Computed values

## Fr₂AgScBr₆ in Fm-3m, no. 225
r2SCAN+rVV10 results
nearest neighbours (Sc–Br): 2.65 Å
nearest neighbours (Ag–Br): 2.83 Å
nearest neighbours (Fr–Br): 3.88 Å